First-principles data

* the reaction SiH4* → SiH3* + H* on Si-terminated tetragonal WSi2(112) precovered with 14.5 Si per nm², 1.24 nm² cell: rev-vdW-DF2 (remark: not checked against measurements; the surface itself rearranges; the layer rearranges into a lower form than its reference; an adsorbed state may be short-lived; the search may have missed a lower arrangement of the layer) reaction energy at infinite separation of the adsorbed species -1.31 eV
* reaction SiH* → H* + Si* on Si-terminated Mo3Si(110) precovered with 17.7 F per nm², slab cell with a surface area of 1.35 nm²: RPBE//rev-vdW-DF2 (remark: not checked against measurements; the surface itself rearranges; the layer rearranges into a higher form than its reference, and a lower one may exist; an adsorbed state may be short-lived) reaction energy at infinite separation of the adsorbed species 1.01 eV
* the reaction SiHCl3* → SiHCl2* + Cl* on Si-terminated ZrSi2(021) (axes c < a < b): rev-vdW-DF2 (remark: not checked against measurements) reaction energy at infinite separation of the adsorbed species -1.59 eV
* Ir(PF₃)(ads) → Ir(ads) + PF₃(ads) on IrSi(011) (b < a < c), Si termination, Si precoverage 16.5 nm⁻², slab cell with a surface area of 1.57 nm²: RPBE//rev-vdW-DF2 (remark: this method puts whole depositions too far uphill; the surface itself rearranges; the layer rearranges into a higher form than its reference, and a lower one may exist) reaction energy at infinite separation of the adsorbed species 1.01 eV
* surface reaction Al(CH₃)₂Cl* + CuI* → Al(CH₃)₂ClI* + Cu* on an Al/Cu-terminated η2-CuAl(001) slab in the b < c < a axis setting: r2SCAN+rVV10//rev-vdW-DF2 (remark: this method puts whole depositions too far uphill) reaction energy at infinite separation of the adsorbed species 0.96 eV
* elementary step Si(CH₃)₃(OC(CH₃)(CHC(CH₃)(O)))* → Si(CH₃)₃* + acac* over Cu(111), acac: acetylacetonate: rev-vdW-DF2 (remark: not checked against measurements) reaction energy at infinite separation of the adsorbed species 0.55 eV
* CH₃CHCH(a) → CH₃CCH(a) + H(a) on the Rh(100) facet: rev-vdW-DF2 (remark: not checked against measurements) reaction energy at infinite separation of the adsorbed species -0.72 eV
* amorphous Y2O3, reaction Y-O + NH3 → Y-NH2 + H-O of one molecule with one Y-O bond, at one 2.16 Å bond picked as typical, with the attacked Y bonded to 6 O, and the leaving O to 4 Y at angles of 87°, 100° and 105° to the bond: r2SCAN+rVV10 (remark: this method missed its lab check on reaction energies; a learned potential made the glass; other bonds change too; the search is unsure in glasses with a metal; the attacked bond doesn't fully break; includes a lasting rearrangement of the glass; includes a settling of the glass itself) reaction energy relative to the gas-phase molecule and the pristine glass (negative = exothermic) 0.66 eV
* bare tetragonal W2N(001), of the β-Mo2N type, etch step HCl(g) → Cl (on 1 W) + H (on 1 W) (HCl splitting its H-Cl bond, starting over W and N), 1.46 nm² slab cell: r2SCAN+rVV10 (remark: not checked against measurements; the surface is metastable, as it has a lower form) reaction energy ΔEr from the isolated reactants to the product -2.85 eV
* amorphous SiO2 of ordinary density, built by bond switching, reaction Si-O + HBr → Si-Br + H-O of one molecule with one Si-O bond, at one 1.6 Å bond picked as typical, with the attacked Si bonded to 4 O, and the leaving O to 2 Si at an angle of 155° to the bond: r2SCAN on r2SCAN+rVV10 geometries (remark: the same calculation in r2SCAN+rVV10 missed its lab check on reaction energies; the glass is a bond-switching model; the attacked bond doesn't fully break) reaction energy relative to the gas-phase molecule and the pristine glass (negative = exothermic) 1.76 eV
* the reaction PF* → F* + P* on Al-terminated Ni2Al3(10-11): RPBE//rev-vdW-DF2 (remark: not checked against measurements) reaction energy at infinite separation of the adsorbed species -2.19 eV
* reaction Hf(CH3)(NH3)Cp2* → Hf(NH3)Cp2* + CH3* on Hf/N-terminated HfN(100): RPBE//rev-vdW-DF2 (remark: this method puts whole depositions too far uphill) reaction energy at infinite separation of the adsorbed species -0.28 eV
* vitreous LaAlO₃, reaction La-O + HBr → La-Br + H-O of one molecule with one La-O bond, a single bond of length 2.79 Å selected for low TS energy, target La bound to 6 O, departing O bound to 4 La at 87°, 127° and 130° from the bond: rev-vdW-DF2 on r2SCAN+rVV10 geometries (remark: the same calculation in r2SCAN+rVV10 missed its lab check on reaction energies; a learned potential made the glass; other bonds change too; the search is unsure in glasses with a metal; the molecule falls apart with no barrier; the attacked bond doesn't fully break) reaction energy relative to the gas-phase molecule and the pristine glass (negative = exothermic) -0.81 eV
* reaction N2H4* → 2 NH2* on Ru(0001) precovered with 1.9 (MeCp) per nm², slab cell with a surface area of 1.59 nm²: RPBE//rev-vdW-DF2 (remark: not checked against measurements) reaction energy at infinite separation of the adsorbed species -1.60 eV
* hydroxylated monoclinic-phase HfO₂(-111) at 2.3 terminal plus 2.3 bridging OH per nm², reaction O-H* + GeCl4 → O-GeCl3* + HCl (first ligand exchange), A_cell = 1.31 nm²: r2SCAN+rVV10 (remark: not checked against measurements; other bonds change too) final-state energy with the by-product desorbed, referenced to the isolated reactants -0.36 eV, net energy change for adsorption plus surface reaction, starting from separated reactants and excluding product desorption -1.03 eV, desorption energy of the gas-phase product 0.67 eV
* CH₃OH(ads) → CH₂OH(ads) + H(ads) on Mo(110) at a Cl precoverage of 5.3 nm⁻², slab cell with a surface area of 1.12 nm²: RPBE//rev-vdW-DF2 (remark: not checked against measurements; the layer rearranges into a higher form than its reference, and a lower one may exist) reaction energy at infinite separation of the adsorbed species 0.24 eV
* the reaction cyclo[CH(SiCl3)CHCHCHCH]* → (Cp)* + SiCl3* on Si/Ti-terminated C54-TiSi2(131) (axes a < b < c): optB88-vdW//rev-vdW-DF2 (remark: not checked against measurements) reaction energy at infinite separation of the adsorbed species -2.16 eV
* elementary step *CH₃OH → *CH₂OH + *H on Ir(111) in the presence of 1.9 adsorbed MeCp per nm², slab cell with a surface area of 1.61 nm²: RPBE//rev-vdW-DF2 (remark: not checked against measurements) reaction energy at infinite separation of the adsorbed species 0.35 eV
* reaction Al(dmap)(CH3)2* → Al(CH3)2* + dmap* on Al/Cu-terminated θ-CuAl2(101), dmap: 1-dimethylamino-2-propoxide: optB88-vdW//rev-vdW-DF2 (remark: this method puts whole depositions too far uphill) reaction energy at infinite separation of the adsorbed species 0.22 eV
* the reaction SiH3CH3* → SiH2CH3* + H* on Ni/Si-terminated NiSi(111) precovered with 1.9 Me-amd per nm², 1.54 nm² cell, Me-amd: N,N'-dimethylacetamidinate: optB88-vdW//rev-vdW-DF2 (remark: not checked against measurements; the layer rearranges into a higher form than its reference, and a lower one may exist; the search may have missed a lower arrangement of the layer) reaction energy at infinite separation of the adsorbed species -0.92 eV
* elementary step Si₃H₈* → SiH₃SiH₂SiH₂* + H* on δ-phase Ni₂Si(100) in the b < a < c axis setting (Ni termination) with Si pre-adsorbed at 13.4 per nm², slab cell with a surface area of 1.05 nm²: r2SCAN+rVV10//rev-vdW-DF2 (remark: not checked against measurements; the surface itself rearranges) reaction energy at infinite separation of the adsorbed species -1.89 eV
* reaction Al(CH3CH(CH2)CH3)Cl2* → Al(CH3CH(CH2)CH3)Cl* + Cl* on Al-terminated D023-ZrAl3(110): r2SCAN+rVV10//rev-vdW-DF2 (remark: this method puts whole depositions too far uphill) reaction energy at infinite separation of the adsorbed species 0.01 eV
* H-covered Si(110), reaction H* + H* → H2(g) (recombinative desorption) at two top atoms that face each other across a trough (Si-H and Ge-H), 1.25 nm² cell: rev-vdW-DF2//r2SCAN+rVV10 (remark: not checked against measurements) overall reaction energy, products separated 1.91 eV, energy change of reaction up to the adsorbed products 1.88 eV, desorption energy of the gaseous product 0.03 eV
* dissociation of adsorbed HCl into adsorbed Cl and H on Al/Ru-terminated RuAl(110): RPBE//rev-vdW-DF2 (remark: not checked against measurements) reaction energy at infinite separation of the adsorbed species -1.47 eV